formula, case, theory, remark, E_mix (reference: ZrSe2 and ZrS2 sheets of the same type) [meV per atom]
Zr3Se2S4, sheet, PET-OMAD-S (machine-learned potential), doubtful: the cell and its end members may not have kept one structure, -1.738